[rev-vdW-DF2] CH3C(CH2)NC(CH3)N adsorbed on the Cu(111) surface: d_min(N–Cu), adsorbate N to surface Cu = 1.94 angstrom, largest C-C bond length inside the adsorbate = 1.50 angstrom, longest C-N bond length in the adsorbate = 1.41 angstrom